According to DFT (PBEsol), Cs$_{6}$OCl$_{4}$ (space group R$\bar{3}$c) (uniaxial strain ∥ [0001]: +1%) has an electron effective mass of 0.39 m_e. At the DFT (LDA) level, GaAl$_{3}$As$_{4}$ (space group Cc) shows an electron effective mass of 0.09 m_e. According to DFT (PBE), Li$_{6}$SiMoO$_{8}$ (space group Pm) (-1.5% equibiaxial strain in (001)) (remark: doubtful) has an electron effective mass of 7.00 m_e. According to DFT (PBEsol), K$_{5}$CuSe$_{3}$ (space group P$\bar{6}$2m) (same cell size and shape as K$_{5}$NaSe$_{3}$) has an electron effective mass of 0.23 m_e. At the DFT (PBEsol) level, Hf$_{3}$ZrO$_{8}$ (space group P$\bar{4}$m2) (+0.8% equibiaxial strain in (100)) shows an electron effective mass of 0.93 m_e. According to GFN1-xTB (tight binding), an atomically thin sheet of Mo$_{4}$Se$_{7}$S (in-plane ε$_{xx}$ = ε$_{yy}$ = -1%) has an electron effective mass of 0.61 m_e. According to DFT (PBEsol), Ti$_{4}$PdPt$_{3}$Si$_{4}$ (space group P$\bar{4}$3m) has an electron effective mass of 0.51 m_e. According to DFT (PBEsol), SrCaZr2O6 (space group P4/mmm) has an electron effective mass of 0.49 m_e. At the r²SCAN+rVV10 level, CdSn2ZnO4 (space group P4mm) shows an electron effective mass of 0.38 m_e. At the DFT (r2SCAN) level, Pb$_{6}$SeTe$_{5}$ (space group P$\bar{3}$m1) (remark: doubtful) shows an electron effective mass of 0.18 m_e. According to DFT (LDA), Mg$_{2}$Cd$_{3}$Zn$_{3}$O$_{8}$ (space group P3m1) (uniaxial strain ∥ [0001]: -1.2%) has an electron effective mass of 0.14 m_e. According to DFT (r2SCAN), AlNbO4 (space group P21) (remark: doubtful) has an electron effective mass of 2.57 m_e.